Relaxed structures from a DFT study of the gas-phase ligand exchange Cu(acac)2 + Al(C2H5)3 → Cu(C2H5)(acac) + Al(C2H5)2(acac); acac: acetylacetonate

They can include metastable forms and fragments. Learned potentials proposed many of the starting structures.

The products' complex (1 Al, 16 C, 1 Cu, 29 H and 4 O atoms, doublet), relaxed in ωB97X-D3(BJ):
51
pbc="F F F"
Cu -0.535 1.193 0.876
C -3.831 -1.492 0.702
H -3.883 -1.725 1.777
H -4.847 -1.408 0.295
H -3.311 -2.328 0.208
C -3.016 -0.233 0.507
O -1.852 -0.256 1.022
C -3.572 0.835 -0.213
H -4.58 0.705 -0.606
C -2.937 2.075 -0.453
C -3.678 3.132 -1.241
H -3.105 3.356 -2.155
H -4.696 2.825 -1.516
H -3.718 4.058 -0.647
O -1.777 2.405 -0.069
C 2.815 -4.21 -0.657
H 2.884 -4.877 0.211
H 3.818 -4.038 -1.076
H 2.21 -4.687 -1.444
C 2.199 -2.882 -0.316
O 2.099 -2.057 -1.282
C 1.77 -2.611 0.998
H 1.901 -3.383 1.756
C 1.16 -1.412 1.375
C 0.668 -1.193 2.772
H -0.43 -1.108 2.73
H 1.064 -0.237 3.148
H 0.954 -2.009 3.447
O 0.971 -0.434 0.557
Al 1.422 -0.335 -1.25
C -0.28 -0.299 -2.213
H -0.89 0.54 -1.832
H -0.13 -0.077 -3.285
C -1.051 -1.619 -2.047
H -2.076 -1.572 -2.454
H -0.535 -2.451 -2.554
H -1.141 -1.899 -0.984
C 2.937 0.879 -1.471
H 3.421 0.659 -2.442
H 2.596 1.927 -1.55
C 3.962 0.742 -0.334
H 4.857 1.372 -0.479
H 4.318 -0.298 -0.231
H 3.522 1.027 0.636
C 0.839 2.507 1.319
H 1.531 2.008 2.022
H 1.393 2.698 0.385
C 0.259 3.79 1.899
H -0.452 4.253 1.197
H 1.041 4.539 2.124
H -0.287 3.603 2.84

The reactants' complex (1 Al, 16 C, 1 Cu, 29 H and 4 O atoms, doublet), relaxed in ωB97X-D3(BJ):
51
pbc="F F F"
Cu -0.362 1.233 0.708
C 0.313 1.026 4.883
H 1.318 0.608 5.057
H 0.385 2.12 4.954
H -0.362 0.633 5.656
C -0.121 0.63 3.494
O 0.285 1.356 2.553
C -0.91 -0.554 3.339
H -1.268 -1.049 4.242
C -1.11 -1.189 2.131
C -1.786 -2.523 2.036
H -2.187 -2.851 3.004
H -1.057 -3.263 1.672
H -2.593 -2.466 1.291
O -0.707 -0.685 0.995
C -2.545 1.674 -2.834
H -3.558 1.539 -2.427
H -2.234 0.708 -3.262
H -2.559 2.438 -3.622
C -1.603 2.02 -1.71
O -1.606 1.199 -0.736
C -0.802 3.171 -1.788
H -0.886 3.793 -2.679
C 0.066 3.595 -0.768
C 0.835 4.883 -0.928
H 0.608 5.543 -0.077
H 0.601 5.399 -1.868
H 1.912 4.658 -0.89
O 0.277 2.982 0.329
Al 0.226 -1.531 -0.5
C 1.305 -2.961 0.358
H 0.719 -3.858 0.629
H 2.002 -3.321 -0.424
C 2.119 -2.473 1.567
H 2.82 -3.23 1.963
H 1.467 -2.176 2.407
H 2.718 -1.582 1.313
C 1.409 -0.006 -1.033
H 1.82 0.56 -0.171
H 0.893 0.74 -1.664
C 2.605 -0.568 -1.825
H 2.27 -1.147 -2.703
H 3.284 0.218 -2.2
H 3.21 -1.253 -1.209
C -1.174 -2.048 -1.799
H -1.519 -3.083 -1.619
H -2.056 -1.403 -1.626
C -0.717 -1.907 -3.26
H -1.515 -2.123 -3.994
H -0.349 -0.887 -3.472
H 0.119 -2.589 -3.492

The products' complex (1 Al, 16 C, 1 Cu, 29 H and 4 O atoms, doublet), relaxed in ωB97X-D3(BJ):
51
pbc="F F F"
Cu 0.785 -0.683 -1.236
C -4.05 -1.363 3.193
H -3.851 -0.65 4.009
H -4.062 -2.385 3.591
H -5.037 -1.113 2.776
C -3.01 -1.171 2.126
O -2.965 -0.009 1.602
C -2.164 -2.235 1.755
H -2.279 -3.191 2.264
C -1.202 -2.135 0.746
C -0.337 -3.299 0.375
H -0.414 -3.471 -0.709
H -0.611 -4.212 0.918
H 0.708 -3.026 0.595
O -0.999 -1.052 0.076
C 3.557 -0.651 1.996
H 2.836 -0.626 2.828
H 4.413 -0.009 2.241
H 3.898 -1.692 1.886
C 2.85 -0.226 0.729
O 1.887 -0.974 0.366
C 3.277 0.936 0.064
H 4.106 1.489 0.505
C 2.72 1.446 -1.129
C 3.277 2.728 -1.706
H 2.474 3.482 -1.721
H 3.578 2.551 -2.749
H 4.131 3.117 -1.134
O 1.769 0.931 -1.789
Al -1.71 0.643 0.412
C -2.56 1.385 -1.182
H -2.958 0.577 -1.824
H -3.447 1.968 -0.869
C -1.608 2.285 -1.989
H -1.241 3.127 -1.378
H -2.084 2.718 -2.886
H -0.713 1.736 -2.326
C -0.331 1.605 1.41
H 0.557 1.724 0.762
H -0.664 2.636 1.63
C 0.073 0.892 2.71
H 0.907 1.39 3.235
H -0.769 0.841 3.422
H 0.391 -0.146 2.515
C -0.164 -1.119 -2.883
H -0.181 -2.227 -2.89
H -1.201 -0.768 -2.755
C 0.475 -0.558 -4.144
H -0.065 -0.868 -5.058
H 0.49 0.542 -4.125
H 1.521 -0.891 -4.253

An intermediate (1 Al, 16 C, 1 Cu, 29 H and 4 O atoms, doublet), relaxed in ωB97X-D3(BJ):
51
pbc="F F F"
Cu -0.597 -1.23 -0.212
C 0.883 -2.445 3.515
H 1.217 -3.458 3.244
H 1.766 -1.787 3.481
H 0.47 -2.446 4.532
C -0.108 -1.957 2.488
O 0.271 -2.078 1.278
C -1.337 -1.419 2.905
H -1.54 -1.375 3.975
C -2.352 -1.009 2.021
C -3.683 -0.556 2.572
H -3.704 -0.543 3.669
H -4.47 -1.23 2.199
H -3.905 0.45 2.184
O -2.261 -0.994 0.754
C -3.203 0.477 -3.136
H -3.464 -0.541 -3.452
H -2.782 1.026 -3.994
H -4.104 1.016 -2.807
C -2.173 0.432 -2.032
O -1.582 -0.655 -1.851
C -1.927 1.653 -1.318
H -2.583 2.494 -1.546
C -0.869 1.888 -0.467
C -0.636 3.249 0.127
H -0.571 3.155 1.222
H -1.42 3.969 -0.141
H 0.34 3.623 -0.225
O 0.003 0.991 -0.116
Al 1.581 0.212 -0.651
C 2.667 0.089 0.993
H 2.739 -0.959 1.328
H 3.703 0.395 0.755
C 2.13 0.958 2.141
H 2.752 0.904 3.053
H 1.105 0.666 2.425
H 2.077 2.023 1.855
C 2.279 1.219 -2.195
H 3.128 0.651 -2.622
H 2.731 2.157 -1.82
C 1.268 1.543 -3.305
H 0.466 2.207 -2.942
H 1.726 2.042 -4.177
H 0.769 0.634 -3.683
C 1.076 -1.681 -1.489
H 0.326 -2.496 -1.544
H 1.051 -1.279 -2.515
C 2.421 -2.362 -1.181
H 2.649 -3.156 -1.912
H 3.271 -1.658 -1.209
H 2.407 -2.808 -0.177
